According to PBE, CdZn5S4Se2 in P3m1, No. 156 has a lattice constant a of 3.969 Å and a lattice constant c of 19.56 Å.
According to LDA, S_{N} (site 2 of 3) in ordered Zr0.8Ti0.2N in R-3m, No. 166 (6.67% S substitution) has a density of states within about 0.4 eV of the Fermi level of 0.373 states/eV per atom.
According to PET-OMat-S (machine-learned potential), the (001) surface of VS in Pnma (5.7 Å film) has a surface energy of 0.7 J/m2.
At the BLYP level, the (100) facet of Sr2CuO3 (distrontium copper trioxide) in Immm, No. 71 (slab thickness = 7.1 Å) shows a density of states within about 0.2 eV of the Fermi level of 0.170 states/eV per atom.
At the HSE06@PBE level, neutral O_{i} in LaYTa2O8 in P2, No. 3 (supercell of 24 atoms) shows a computed widest gap near the Fermi level of 5.724 eV and a computed gap between filled and empty levels of 5.724 eV.
At the PBEsol level, the (11-20) facet of ordered In0.5Al0.5P in P3m1, No. 156 (slab thickness = 6.0 Å) shows a surface energy of 0.8 J/m2.
At the LDA level, SnSe2 (tin(IV) selenide) in Fd-3m, No. 227 (remark: doubtful: it includes the strain energy of another functional's geometry) shows an energy of formation of -0.3 eV/atom. Measurements on SnSe2 (P-3m1) find a formation enthalpy of -121.34 kJ/mol, or -0.41919 eV/atom.
At the PBEsol level, BaSrCa2F8 in P2/m, No. 10 shows a volume of 15 Å³/atom.
According to r²SCAN+rVV10, C_{N} in B1 zirconium mononitride (sublattice concentration 1/16) (remark: doubtful) has a substitution energy of 1.5 eV.
At the PBEsol level, C_{Ge} in zinc-blende Si0.5Ge0.5 in F-43m, No. 216 (6.25% C substitution) shows a lattice constant a of 5.476 Å, a mean distance from the doped site to its 4 nearest neighbours of 1.993 Å and a change in volume per atom of -4.295 %.
According to LAK, Pb_{Al} in layered alpha-lithium metaaluminate (+1% biaxial strain in the (0001) plane (cubic {111}), 1 in 13 substituted) has a net spin moment of the cell of 1 μB and a largest spin moment on one atom of 0.289 μB.
According to LDA, a freestanding sheet of W3S5Te in Cm, No. 8 (number of layers: 2) (remark: doubtful) has an electron affinity of 3.4 eV.
According to HSE06+D3(BJ), Sr2ZrTiO6 in Fm-3m, No. 225 has a computed band gap of 4.0 eV.
At the PBE level, a neutral C interstitial in Y2Ni8GaAl in Cmmm (36-atom cell) shows a density of states within about 0.4 eV of the Fermi level of 0.645 states/eV per atom.
According to rVV10, neutral Ge_{i} in GeBiSb3Te7 in P3m1, No. 156 (supercell of 36 atoms) has a computed widest gap near the Fermi level of 0.250 eV and a computed gap between filled and empty levels of 0.000 eV.
At the PBEsol level, neutral O_{i} in InBAs2 in P3m1, No. 156 (36-atom supercell, referenced to the pure elements) shows a defect formation energy of -1.5 eV.
According to PBE+D3(BJ), InGaSSe in R3m, No. 160 has a volume of 25 Å³/atom.
According to PBEsol, MnBiFeRuO6 in R3, No. 146 (remark: not the ground state) has a largest spin moment on one atom of 3.586 μB.
According to PBEsol, a freestanding sheet of SnGeSe2S2 has a lattice constant a of 3.614 Å, a lattice constant b of 6.248 Å, a mean distance to the nearest neighbour of 2.497 Å, a height between the outermost atoms of 3.108 Å, a mean distance from Se to its 3 nearest neighbours of 2.601 Å and a mean distance from S to its 3 nearest neighbours of 2.521 Å.
According to HSE06@PBE, the (010) surface of InGaAlP3 in Imm2 (5.9 Å film) has an ionization energy of 5.8 eV.
At the r2SCAN level, neutral In_{Al} (site 1 of 2) in InAl2N3 in Cmc2_1, No. 36 (supercell of 24 atoms) shows a computed widest gap near the Fermi level of 1.909 eV and a computed gap between filled and empty levels of 1.909 eV.
According to PBEsol, a neutral Cd vacancy (site 4 of 6) in Cd3SSe2 in Cm (36-atom cell, from the pure elements) (remark: doubtful) has a defect formation energy of 3.4 eV.
At the optB88-vdW level, neutral Se_{S} in WMoS2Se2 in P-6m2, No. 187 (24-atom supercell, referenced to the pure elements) (remark: doubtful: it includes the strain energy of another functional's geometry) shows a defect formation energy of 0.8 eV.
According to vdW-DF-C09, the (0001) facet of hcp nickel in P6_3/mmc, No. 194 (slab thickness = 16.1 Å) has a work function of 5.1 eV. As measured, Ni (Fm-3m) has a work function of 4.91 eV.
At the r²SCAN+rVV10 level, neutral V_{Mo} (site 1 of 2) in Mo3CrN4 in P-3m1, No. 164 (32-atom supercell, referenced to the pure elements) (remark: doubtful: it includes the strain energy of another functional's geometry) shows a defect formation energy of 0.9 eV.
According to HSEsol, the (001) facet of B1 magnesium telluride (slab thickness = 14.9 Å) has an ionization energy of 5.5 eV.
According to r2SCAN, the (001) surface of Ti2Cu in I4/mmm (10.6 Å film) has a work function of 4.0 eV.
At the PBEsol level, MgCdCu2O4 in Pm, No. 6 shows a density of states within about 0.4 eV of the Fermi level of 0.575 states/eV per atom, a spin polarisation near the Fermi level of -25.76 % and a largest spin moment on one atom of 0.362 μB.
At the PBEsol level, Ni2TiO4 (nickel orthotitanate) in Fd-3m, No. 227 shows an energy of formation of -1.7 eV/atom.
At the PBE level, a (100)-oriented film of InSb (indium(III) antimonide) (ca. 8 Å thick, outermost antimony exchanged for arsenic) shows a work function of 4.2 eV.
At the r²SCAN+D3(BJ) level, a freestanding sheet of MoSTe in R3m, No. 160 (number of layers: 2) (remark: doubtful) shows a work function of 3.4 eV.
According to rev-vdW-DF2, SnHfNb2S8 in P3m1 has a density of states within about 0.4 eV of the Fermi level of 0.330 states/eV per atom.